First-principles data

crystal, space group, case, theory, result
zinc hafnium selenide (Zn2HfSe4), "I-4, no. 82", -, "r2SCAN, static, by perturbation theory", maximum static SHG coefficient for parallel polarizations 42.90 pm/V; powder-averaged static SHG coefficient 31.40 pm/V
half-Heusler AuMgSn(110) surface, -, -, r2SCAN meta-GGA, E_vac − EF 4.37 eV
lead nickel tungsten oxide (Pb2NiWO6), "Pnma, no. 62", -, r2SCAN+U, elastic shear modulus 58 GPa; Young's modulus 149 GPa
CuAu2NbTe4, P-42m, "temperature: 600, bands: hse06, carriers: electrons, doping: 19", "strained cells' levels (r2SCAN, without spin-orbit coupling)", deformation potential constant E1 for electrons 1.9 eV
YPt2Be2 intermetallic, "I4/mmm, no. 139", -, DFT-LDA, elastic shear modulus 83 GPa; Young's modulus 209 GPa
LiMgBi intermetallic, "Cmmm, no. 65", -, r2SCAN meta-GGA, volumetric mass density 4.40 g/cc; ΔE vs. competing phases 238 meV per atom; atomisation energy per atom 2.16 eV/atom
AgHgZn intermetallic, "I4mm, no. 107", -, r2SCAN+rVV10, formation enthalpy 0.05 eV/atom
AsK2Te3Tl(211) surface, "P213, no. 198", -, r2SCAN+rVV10, surface energy σ 0.34 J/m²